Simulation summary

monoclinic HfO2 in P21/c, Nb on Hf's site next to Sn on Hf's site, charge -2, spin 1/2, about C1 symmetry, nucleus: Nb with 7 O at 1.95 to 2.28 Å, part of the defect and with the most spin by HSE06 hybrid DFT (remark: not checked against measurements) → ⁹³Nb NQCC -108 MHz, ηQ 0.62